Computed values

DFT-PBEsol run on magnesium scandium bismuth oxide Mg2ScBiO6 [R3] finished: calculated widest gap near the Fermi level = 2.717 eV, calculated gap between filled and empty levels = 2.032 eV
DFT (LDA) run on Y4Al2O [I4/mmm], (100) surface, 11.4 Å film (remark: doubtful: it includes the strain energy of another functional's geometry) finished: surface energy = 1.27 J/m²
DFT-PBEsol run on potassium silver telluride KAg3Te2 [C2/m], (110) face, 8.6 Å slab finished: electron affinity = 3.15 eV
r2SCAN+rVV10+SOC run on La3NiAl5 intermetallic [P31m], point defect Si_Al (9-fold site), 1-in-15 replacement (remark: doubtful: it includes the strain energy of another functional's geometry) finished: substitution energy = -0.76 eV
DFT-PBEsol run on copper indium aluminum telluride Cu2InAlTe4 [I-42m] finished: hole mass (harmonic mean over directions) = 0.121 m_e, shear modulus (Hill average) = 23.01 GPa, Young's modulus (Hill average) = 60.52 GPa, elastic constant C11 = 73.19 GPa, elastic constant C12 = 44.95 GPa, elastic constant C13 = 44.82 GPa
DFT-PBEsol run on La5Ir2Zn5 intermetallic, (100)-cut slab, ≈12-Å-thick layer, indices in the ordered crystal's lattice basis finished: lattice constant a = 4.392 Å, lattice constant b = 11.31 Å, mean distance to the nearest neighbour = 2.679 Å, height between the outermost atoms = 10.54 Å
DFT-r2SCAN run on zirconium telluride ZrTe3 [P2_1/m] finished: calculated band gap = 0.00 eV [experimental value: band gap 0 eV (monoclinic, a metal, no gap)]
MGGAC run on Zr10CrSb4As [C2], neutral Sb interstitial, 32-atom cell finished: density of states within about 0.4 eV of the Fermi level = 0.687 states/eV per atom
DFT (LDA) run on barium platinum oxide Ba4PtO6 [R-3c], point defect In_Pt, 1-in-4 replacement finished: calculated widest gap near the Fermi level = 1.952 eV, calculated gap between filled and empty levels = 0.000 eV
DFT-HSE06 run on Rh4CuZnGa2 intermetallic [P4/mmm], point defect Sn_Ga (site 2 of 2), 1-in-8 replacement finished: density of states within about 0.4 eV of the Fermi level = 0.337 states/eV per atom
DFT-PBEsol run on Nb3Pd2 intermetallic [I4/mmm] finished: volume = 16.2 Å³ per atom
r2SCAN+rVV10 run on Co4BC [Fdd2] finished: volume = 9.0 Å³ per atom
DFT-HSE06 run on Mg6CuGa2 intermetallic [P-62m], neutral point defect V_Ga, 27 atoms per supercell finished: density of states within about 0.4 eV of the Fermi level = 0.299 states/eV per atom
BLYP run on wolframite-type MoMgO4 [P2/c], point defect Pd_Mg, 1-in-4 replacement finished: net spin moment of the cell = 1.999 μB, largest spin moment on one atom = 1.157 μB
TM run on palladium selenide Pd3Se [Cmcm] (remark: doubtful: it includes the strain energy of another functional's geometry) finished: energy of formation = -0.16 eV per atom
SevenNet-l3i5 (machine-learned potential) run on La6Ir2CoAu intermetallic [R3], point defect Mn_Ir (next to 1 Co and 6 La), 1-in-6 replacement finished: substitution energy = 2.93 eV
HSE06+D3(BJ) run on hafnium vanadium sulfide Hf3V2S10 [C2/m], nanosheet, 1L nanosheet finished: largest spin moment on one atom = 1.090 μB
DFT-r2SCAN run on Fe2PtNi intermetallic [R-3m], (10-10) face, 4.5 Å slab (remark: doubtful: it includes the strain energy of another functional's geometry) finished: surface energy = 1.93 J/m²
DFT-HSE06 run on cobalt gallium germanide Co2Ga2Ge [P-3m1], (10-10) face, 6.8 Å slab finished: calculated band gap = 0.00 eV
vdW-DF2 run on indium telluride InTe [R-3m], nanosheet, 2-layer slab finished: hole mass (harmonic mean over directions) = 1.125 m_e
DFT-PBEsol run on FeCoAl2 intermetallic [P4/mmm], point defect Pt_Co, 1-in-8 replacement finished: density of states within about 0.4 eV of the Fermi level = 0.755 states/eV per atom, spin polarisation near the Fermi level = -30.11 %, net spin moment of the cell = 2.943 μB, largest spin moment on one atom = 0.438 μB
DFT-r2SCAN run on Ga5AlIn2P6Sb2 [Cm] finished: volume = 23.7 Å³ per atom
HSEsol run on Rh2Cu5 intermetallic [C2/c], (100) face, 11.4 Å slab finished: work function = 4.44 eV
CHGNet 0.3.0 (machine-learned potential) run on ordered MgSe0.5Te0.5 (11-20) [R-3m], 10.0 Å slab finished: surface energy = 0.29 J/m²